First-principles data

crystal; space group; system; theory; remark; result
one Mo adatom on defective free-standing monolayer 1T-PtSe2 (one Pt vacancy); -; -; rev-vdW-DF2 on r2SCAN+rVV10 geometries; "the same calculation in r2SCAN+rVV10 missed its lab check; a much deeper state that heals the lattice may be missing; a lower state that displaces an atom of the sheet isn't counted"; "binding energy (at its deepest site, against the free atom, positive if bound) 6.32 eV; energy relative to an adatom on the pristine sheet (at its deepest site) -4.42 eV"
Al; Fm-3m; H-N pair (interstitial H and interstitial N), 108-site supercell, 2.30 Å apart, sharing 2 host neighbours, H beside 4 Al, N beside 4 Al; DFT (r2SCAN); not checked against measurements; binding energy (positive if they attract) 0.176 eV